## SiH₄ on N(CH₃)₂/Mo(321) at a precoverage of 3.6 N(CH₃)₂/nm², cell cross-section 1.11 nm^2
rev-vdW-DF2 results
remark: an adsorbed state may be short-lived; only a state on top of the layer, and a chemisorbed one may have been missed; it may split as it lands
net atoms-in-molecules (AIM) charge of the adsorbate: 0.00 e
adsorbate-induced work function change: 0.07 eV
highest-frequency harmonic mode of the adsorbate: 2182 cm^-1

## H2 adsorbed on Rh(211) precovered with 2.2 acac per nm², 1.78 nm² cell, acac: acetylacetonate
rev-vdW-DF2 results
remark: it may split as it lands
net atoms-in-molecules (AIM) charge of the adsorbate: 0.04 e
adsorbate-induced work function change: -0.17 eV
highest-frequency harmonic mode of the adsorbate: 2427 cm^-1